bare m-HfO2(-111) surface, surface O atom (bonded to 2 Hf, and to Ta of the adsorbate; 0.1 Å above the adsorbate-free surface's top heavy atom) beside intact adsorbed Ta(NMe2)5, 0.76 nm⁻² coverage | r2SCAN on r2SCAN+rVV10 geometries (remark: partly dissociated, with a bond stretched by over 18%) | net Bader charge of the oxygen atom in the ground state -1.28 e | Bader charge of O with the core hole (hole charge included) -0.79 e
bare m-ZrO2(-111) surface, O atom (bonded to C, and to Zr of the surface; O-C 1.16 Å, O-surface Zr 2.49 Å; one of 2 alike) of intact adsorbed dicobalt hexacarbonyl tert-butylacetylene, 0.75 nm⁻² coverage | r2SCAN on r2SCAN+rVV10 geometries (remark: at best metastable, as a reacted form is lower) | net Bader charge of the oxygen atom in the ground state -1.23 e | full span of initial-state O 1s XPS shifts within the set of like atoms (highest − lowest) 0.13 eV
α-cristobalite SiO2(101) surface with 4.9 single silanol groups per nm², surface O atom (bonded to H and Si, and to Sr of the adsorbate; 0.4 Å below the adsorbate-free surface's top heavy atom) beside intact adsorbed Sr(C5Me5)2, 0.61 nm⁻² coverage | r2SCAN on r2SCAN+rVV10 geometries (remark: at best metastable, as a reacted form is lower) | net Bader charge of the oxygen atom in the ground state -1.50 e | Bader charge of O with the core hole (hole charge included) -0.88 e
hexagonal La2O3 in P-3m1, Al on La's site next to Ge on La's site, charge -3 | r2SCAN meta-GGA | O QTAIM charge (single atom, 3.0 Å from the defect centre, higher-valued of 2 site types there) -1.38 e | Bader charge on a single O atom at 3.3 Å from the defect centre -1.39 e | average Bader charge of 2 O atoms 3.6 Å from the defect center -1.35 e | Bader charge of one O atom 3.7 Å from the defect center (lower value of the 2 types at that distance) -1.53 e | O QTAIM charge (single atom, 3.7 Å from the defect centre, higher-valued of 2 site types there) -1.40 e | Bader charge on a single O atom at 4.1 Å from the defect centre -1.37 e